DFT results

anatase TiO2(001) bearing 4.7 terminal OH groups per nm², after uptake of 3.1 HF per nm², 1.28 nm² surface cell
functional: RPBE//r2SCAN+rVV10
shift of the vacuum level from the unmodified surface (against the potential deep in the slab): -0.12 eV

HF-adsorbed fluorinated m-ZrO2(-111) (rearranged, with surface F, 1.5 HF/nm²), 1.33 nm² surface cell
functional: r2SCAN+rVV10
shift of the vacuum level from the unmodified surface (against the potential deep in the slab): -0.05 eV

initially bare Si0.5Ge0.5(100), with buckled dimers (p(2×2)), after adsorbing 8.2 F per nm², 1.23 nm² cell
functional: HSE06//r2SCAN+rVV10
remark: a rebuilt layer, which a real surface needn't reach; one random arrangement of the alloy; r2SCAN+rVV10 missed its lab check on level shifts
shift of the vacuum level from the unmodified surface (against the potential deep in the slab): 0.98 eV

initially bare wurtzite ZnO(10-10), after adsorbing 8.9 H per nm², 1.34 nm² cell
functional: RPBE//r2SCAN+rVV10
shift of the vacuum level from the unmodified surface (against the potential deep in the slab): 0.58 eV

restructured bare (001) surface of monoclinic HfO2 following exchange of 0.9 oxygen atoms per nm² for 2 Br apiece, 1.05 nm² surface cell
functional: rev-vdW-DF2//r2SCAN+rVV10
shift of the vacuum level from the unmodified surface (against the potential deep in the slab): 0.27 eV

4H-SiC(0001), with one OH on each top Si atom, after replacing 12.2 OH per nm² by F, 0.98 nm² cell
functional: rev-vdW-DF2//r2SCAN+rVV10
remark: a rebuilt layer, which a real surface needn't reach; on the hexagonally stacked one of this polytype's two terraces; r2SCAN+rVV10 missed its lab check on level shifts; the starting surface has a lower form
shift of the vacuum level from the unmodified surface (against the potential deep in the slab): 2.48 eV

a rearranged form of amorphous Si3N4 with NH2 and NH, after adsorbing 6.9 HF per nm², 1.16 nm² cell
functional: r2SCAN+rVV10
remark: a rebuilt layer, which a real surface needn't reach; one patch of a glass that a learned potential made
shift of the vacuum level from the unmodified surface (against the potential deep in the slab): 0.50 eV

monolayer MoS2, after replacing 8.6 S per nm² by O, 1.40 nm² cell
functional: r2SCAN+rVV10
shift of the vacuum level from the unmodified surface (against the potential deep in the slab): 1.04 eV

hydroxylated β-Ga2O3(010), with 5.8 terminal OH and 5.8 bridging OH per nm², after adsorbing 1.5 HCl per nm², 1.37 nm² cell
functional: HSE06//r2SCAN+rVV10
shift of the vacuum level from the unmodified surface (against the potential deep in the slab): 0.14 eV

H-terminated Si(100)-(2×1), one H per dimer atom, after substituting Br for 5.1 H per nm², 1.18 nm² surface cell
functional: RPBE//r2SCAN+rVV10
remark: r2SCAN+rVV10 missed its lab check on level shifts
shift of the vacuum level from the unmodified surface (against the potential deep in the slab): 0.66 eV

surface-fluorinated MgO(111) with an initial bridging F density of 13.1 nm⁻² and 2 additional F in place of each of 1.1 O per nm², 0.92 nm² surface cell
functional: RPBE//r2SCAN+rVV10
remark: a rebuilt layer, which a real surface needn't reach
shift of the vacuum level from the unmodified surface (against the potential deep in the slab): 1.20 eV

AlN(10-10), with one OH on each top Al and one H on each top N, after replacing 1.1 OH per nm² by Cl, 0.93 nm² surface cell
functional: r2SCAN+rVV10
remark: the starting surface has a lower form
shift of the vacuum level from the unmodified surface (against the potential deep in the slab): 0.34 eV

initially clean, siloxane-terminated α-quartz SiO2(0001) surface after adsorption of 0.7 HBr molecules per nm², 1.44 nm² surface cell
functional: r2SCAN+rVV10
remark: a rebuilt layer, which a real surface needn't reach
shift of the vacuum level from the unmodified surface (against the potential deep in the slab): -0.16 eV

previously adsorbate-free (110) face of InP loaded with 2.0 HBr per square nanometer, 1.47 nm² surface cell
functional: HSE06//r2SCAN+rVV10
remark: r2SCAN+rVV10 missed its lab check on level shifts
shift of the vacuum level from the unmodified surface (against the potential deep in the slab): 0.75 eV

HBr-adsorbed a-InGaZnO4 (0.9 HBr/nm², initially bare surface), 1.16 nm² surface cell
functional: HSE06//r2SCAN+rVV10
remark: one patch of a glass that a learned potential made
shift of the vacuum level from the unmodified surface (against the potential deep in the slab): -0.12 eV

initially bare C-type (bixbyite) In2O3(111) after HBr adsorption to a surface coverage of 1.7 per square nanometer, 1.78 nm² surface cell
functional: rev-vdW-DF2//r2SCAN+rVV10
shift of the vacuum level from the unmodified surface (against the potential deep in the slab): -0.09 eV

initially bare GaN(10-10), after adsorbing 4.1 HF per nm², 0.99 nm² cell
functional: RPBE//r2SCAN+rVV10
shift of the vacuum level from the unmodified surface (against the potential deep in the slab): 1.42 eV